| Crystal | Space group | Case | Theory | Remark | d_min(Cd-Te) at the Cd core [angstrom] | max. Cd-Te bond length, Cd core [angstrom] |
|---|---|---|---|---|---|---|
| cubic CdTe (cadmium telluride) | F-43m | Shockley partial of 30° character, Burgers vector 1/6⟨112⟩, line along ⟨110⟩, glide plane (111), core structure: glide set, unreconstructed, dipole array with cores 22 Å apart | r2SCAN meta-GGA | not checked against measurements | 2.75 | 2.91 |